First-principles data

Compound	Symmetry	System	Theory	Remark	Result
Hf4CN3	P63mc	-	r²SCAN, for the best-conducting or the mean polarisation	above a zero of ε1 at 0.52 eV that is too damped to count	lowest plasmon energy (best-conducting or mean polarization) 19.02 eV
AuIrMg<sub>2</sub>Sb<sub>2</sub>	P-4m2	-	r²SCAN+rVV10, from the optical spectrum	-	ω<sub>p</sub>,intra 4.62 eV
aluminium antimonide (102)	P-42<sub>1</sub>m	-	r²SCAN+rVV10	-	surface energy σ 0.58 J m-2
BrIZr	Cm	temperature: 900, bands: hse06, carriers: holes, doping: 19	perturbation theory (r²SCAN)	-	electronic relative permittivity ε<sub>el</sub> provided to AMSET 9.9